iron (Fe) [Im-3m], in shear on (110) along [001], other stresses relaxed by DFT-PBEsol (remark: functionals differ widely for this metal) -> true shear stress (at 1.4% shear strain) 1.86 GPa, true shear stress (at 3.5% shear strain) 4.54 GPa, true shear stress (at 7% shear strain) 8.54 GPa, true shear stress (at 10.5% shear strain) 11.3 GPa, true shear stress (at 14% shear strain) 13.8 GPa, true shear stress (at 17.5% shear strain) 16.4 GPa
m-HfO2(010) with TiN(001) top and bottom electrodes and 3.7 additional O atoms per nm², Hf atom (bonded to 5 O at 1.94 to 2.25 Å and 1 H at 2.21 Å; bonded to the added H; 3.0 Å into the monoclinic HfO2(010) from the electrode's outer plane) at H on O's site (2.0 Å into the monoclinic HfO2(010) from the electrode's outer plane) in a stack by PBEsol ΔSCF on r2SCAN geometries (remark: atoms' shifts narrowly missed their lab check; one small model of the interface; the oxide's binding energies are probably too high) -> difference of the Hf 4f binding energy from that of gaseous HfF4 (the solid's counted from the Fermi level, and the gas's from the vacuum level) -8.57 eV
α-cristobalite SiO2(101) with 2.4 OSiMe3 and 2.4 OH per nm², C atom (in a molecule with no bond to the surface; bonded to 2 H, N and C; one of 8 alike) of intact adsorbed Hf(NEt2)4, coverage 0.61 per nm² by PBEsol ΔSCF on r2SCAN+rVV10 geometries (remark: its lab check passed, but had no case like this; one of several forms of this termination) -> core-level C 1s binding energy (from the vacuum level of the adsorbate-free surface, calibrated to one measured line) 289.97 eV
Ga-Y co-doped wurtzite AlN with 12.5% Ga and 12.5% Y on the cation sites, stress-free, one quasi-random Al36Ga6Y6N48 cell, lowest unconstrained path found for polarization reversal in 48 formula units by DFT-PBEsol (remark: not checked against measurements) -> switching barrier 70.2 meV per formula unit
monoclinic hafnium oxide [P21/c], C_O-Sc_Hf associate, charge +1, spin 1, on the O site with 3 Hf at a mean 2.08 Å, about C1 symmetry, nucleus: O with 1 C at 1.32 Å, 1 Sc at 2.19 Å and 2 Hf at 2.32 to 2.76 Å, 1.32 Å from the atom with the most spin by DFT-HSE06 (remark: the ground state is unsure) -> principal ¹⁷O hyperfine value (smallest in size) 8.55 MHz, principal ¹⁷O hyperfine value (middle in size) -18.5 MHz, principal ¹⁷O hyperfine value (largest in size) -32.3 MHz, core-polarization part of the isotropic ¹⁷O hyperfine coupling 17.8 MHz
wurtzite gallium nitride [P63mc], Be_Ga-V_Ga associate, charge -2, spin 1, about C1 symmetry, nucleus: N with 3 Ga at 1.92 to 1.93 Å, 3.63 Å from the atom with the most spin by DD-PBE0 on HSE06 geometries -> isotropic ¹⁴N hyperfine coupling a 16.8 MHz, axial ¹⁴N hyperfine coupling b (A∥ = a + 2b) 18.6 MHz, quadrupole coupling eQVzz/h of ¹⁴N 3.85 MHz, net spin on the atom (in its Voronoi cell) 0.809 electrons
gaseous V(NtBu)F3, name: (tert-butylimido)trifluorovanadium by ωB97M-V//ωB97X-D3(BJ) (remark: not checked against measurements) -> vertical electron affinity 1.30 eV, adiabatic electron affinity 2.21 eV, anion vertical detachment energy 2.96 eV
a-GaZnO (Ga:Zn = 1:1), O atom (neighbours Ga at 1.85 Å (which has 4 O), Ga at 1.91 Å (4 O), Zn at 2.11 Å (4 O); 1.55 Å from the defect) at an O vacancy (charge +2; the missing O was bonded to 2 Ga and 2 Zn; nearest metals Ga at 1.8 Å, Ga at 2.0 Å, Zn at 2.1 Å, Zn at 2.6 Å and Zn at 3.4 Å) by r2SCAN with half a core hole (remark: such values missed their lab check; a learned potential made the glass) -> shift of the onset of the O K-edge absorption (relative to the same atom without the defect) 0.23 eV, shift of the centroid of the O K-edge absorption (relative to the same atom without the defect) -0.33 eV